Q: What does PBEsol give for Sn2Ag2La [I4/mmm, no. 139]?
A: The Drude ħω_p (rms average over x, y and z) is 3.898 eV, the in-plane Drude plasma frequency is 4.072 eV, the ωp ∥ c is 3.524 eV, the product of resistivity and electron mean free path, averaged over directions is 23.94 10⁻¹⁶ Ω m², the bulk resistivity × MFP, basal plane is 24.08 10⁻¹⁶ Ω m² and the ρλ along the c-axis is 23.68 10⁻¹⁶ Ω m².